| compound | symmetry | system | method | remark | result | measured |
|---|---|---|---|---|---|---|
| TiTaSi2 | R-3m | +2% biaxial strain in the (0001) plane | DFT-PBEsol | - | density of states within about 0.2 eV of the Fermi energy 0.612 states/eV per atom; mean carrier speed at the Fermi energy 4.067 10⁵ m/s | - |
| δ-tungsten carbide | - | biaxial ε∥ = -1.5%, (0001) plane | DFT (r2SCAN) | - | density of states within about 0.2 eV of the Fermi energy 0.140 states/eV per atom | - |
| CuAl | R-3m | - | LAK | - | density of states within about 0.2 eV of the Fermi energy 0.324 states/eV per atom | - |
| orthorhombic Ge2HfTi | No. 38 | - | DFT (r2SCAN) | - | density of states within about 0.2 eV of the Fermi energy 0.373 states/eV per atom; mean carrier speed at the Fermi energy 4.401 10⁵ m/s | - |
| BaMnPAs | I4/mmm | -0.8% biaxial strain in the (110) plane | DFT-PBEsol | doubtful | density of states within about 0.2 eV of the Fermi energy 0.440 states/eV per atom; ΔE vs. the undeformed cell 1.469 meV atom⁻¹ | - |
| hexagonal Au3Cu3Sn2 | No. 187 | - | PW91 | - | density of states within about 0.2 eV of the Fermi energy 0.268 states/eV per atom | - |
| tetragonal BaO2SSi | No. 123 | - | PBE+D3 | doubtful | density of states within about 0.2 eV of the Fermi energy 0.141 states/eV per atom | - |
| bcc iron | - | biaxial ε∥ = +2%, (001) plane | DFT (LDA) | - | density of states within about 0.2 eV of the Fermi energy 0.981 states/eV per atom; mean carrier speed at the Fermi energy 4.088 10⁵ m/s; spin polarization P close to the Fermi level 42.56 %; maximum local spin moment 2.091 μB; ΔE vs. the undeformed cell 8.863 meV atom⁻¹; ⟨σ∥⟩ (tension positive) 6.724 GPa | unstrained Fe (bcc, Im-3m): ordered moment 2.22 μB (for Fe, polarised neutron diffraction) |
| tetragonal Al2CoRu | No. 123 | applied [110]–[001] shear of +6.75% | DFT-PBEsol | - | density of states within about 0.2 eV of the Fermi energy 0.582 states/eV per atom; mean carrier speed at the Fermi energy 3.813 10⁵ m/s; ΔE vs. the undeformed cell 23.32 meV atom⁻¹; stress in shear 9.048 GPa | - |
| ZrTaSi2 | Cmmm | - | DFT-PBEsol | doubtful | density of states within about 0.2 eV of the Fermi energy 0.474 states/eV per atom | - |
| Au3Cl2Br | Immm | - | SCAN | - | density of states within about 0.2 eV of the Fermi energy 0.342 states/eV per atom | - |
| cubic SrTl | No. 221 | at the lattice parameters of SrHg | DFT-PBEsol | - | density of states within about 0.2 eV of the Fermi energy 0.536 states/eV per atom; mean carrier speed at the Fermi energy 7.850 10⁵ m/s | - |
| rock-salt ScAs | Fm-3m | - | BLYP | - | density of states within about 0.2 eV of the Fermi energy 0.127 states/eV per atom; polycrystalline shear modulus in the Voigt-Reuss-Hill approximation 51.30 GPa; E_Hill 126.3 GPa; elastic stiffness c11 166.4 GPa; elastic stiffness c12 34.27 GPa; elastic stiffness c44 43.29 GPa | - |
| orthorhombic CoNi2Ru | No. 65 | - | DFT-PBE | doubtful | density of states within about 0.2 eV of the Fermi energy 1.417 states/eV per atom | - |
| tetragonal CuInSi | No. 107 | - | DFT-PBE | - | density of states within about 0.2 eV of the Fermi energy 0.408 states/eV per atom; mean carrier speed at the Fermi energy 10.34 10⁵ m/s | - |
| bcc potassium | - | - | DFT-PBEsol | - | density of states within about 0.2 eV of the Fermi energy 0.728 states/eV per atom; mean carrier speed at the Fermi energy 8.464 10⁵ m/s | - |
| rock-salt niobium carbide | - | - | SCAN | - | density of states within about 0.2 eV of the Fermi energy 0.345 states/eV per atom; mean carrier speed at the Fermi energy 8.630 10⁵ m/s | - |
| tetragonal CaPb2Ti2 | No. 129 | - | DFT-PBE | - | density of states within about 0.2 eV of the Fermi energy 1.667 states/eV per atom | - |
| rhombohedral N5Nb2Ti2V | No. 160 | - | DFT (r2SCAN) | - | density of states within about 0.2 eV of the Fermi energy 0.480 states/eV per atom | - |
| RuO2 | P42/mnm | at 9 GPa | DFT (LDA) | - | density of states within about 0.2 eV of the Fermi energy 0.521 states/eV per atom | - |
| rock-salt InAs | Fm-3m | +1.6% biaxial strain in the (111) plane, other dimensions held | DFT-PBEsol | - | density of states within about 0.2 eV of the Fermi energy 0.582 states/eV per atom; mean carrier speed at the Fermi energy 8.329 10⁵ m/s; ΔE vs. the undeformed cell 5.543 meV atom⁻¹; ⟨σ∥⟩ (tension positive) 2.324 GPa | - |
| tetragonal Fe2IrNi5 | No. 139 | - | PBE+rVV10L | - | density of states within about 0.2 eV of the Fermi energy 0.868 states/eV per atom; spin polarization P close to the Fermi level -36.62 %; maximum local spin moment 2.898 μB | - |
| hexagonal tantalum diboride | - | - | vdW-DF-cx | - | density of states within about 0.2 eV of the Fermi energy 0.331 states/eV per atom; mean carrier speed at the Fermi energy 8.759 10⁵ m/s | - |
| rhombohedral AlO3Ti | No. 161 | - | DFT (LDA) | - | density of states within about 0.2 eV of the Fermi energy 0.591 states/eV per atom; spin polarization P close to the Fermi level 78.45 %; maximum local spin moment 0.883 μB | - |
| orthorhombic Cl2LaN2Sb | No. 25 | - | PBE+D4 | doubtful: the average over energy may be far from the value at the Fermi level itself, and can even change the other way | density of states within about 0.2 eV of the Fermi energy 0.295 states/eV per atom | - |
| orthorhombic GeNbSi3W | No. 38 | - | DFT-PBE | - | density of states within about 0.2 eV of the Fermi energy 0.262 states/eV per atom | - |
| tetragonal O6SW | No. 123 | - | DFT-PBEsol | doubtful | density of states within about 0.2 eV of the Fermi energy 0.086 states/eV per atom | - |
| MgZrOs2C4 | P4mm | +2% biaxial strain in the (110) plane | PW91 | - | density of states within about 0.2 eV of the Fermi energy 0.507 states/eV per atom | - |
| rhombohedral C2N3Ti5 | No. 166 | at the lattice parameters of Zr5C2N3 | SCAN | - | density of states within about 0.2 eV of the Fermi energy 0.447 states/eV per atom | - |
| PdAuZn2Ge2 | R3m | - | DFT-PBEsol | - | density of states within about 0.2 eV of the Fermi energy 0.337 states/eV per atom | - |
| WReO6 | P4/mmm | +1% uniaxial strain along [001] | AM05 | - | density of states within about 0.2 eV of the Fermi energy 0.164 states/eV per atom; ΔE vs. the undeformed cell 2.747 meV atom⁻¹; σ_uniaxial (tensile > 0) 6.389 GPa | - |
| orthorhombic Sn2TiZr | No. 31 | (010) biaxial strain, ε∥ = -2.25%, ε⊥ = 0 | DFT-PBEsol | doubtful | density of states within about 0.2 eV of the Fermi energy 0.351 states/eV per atom | - |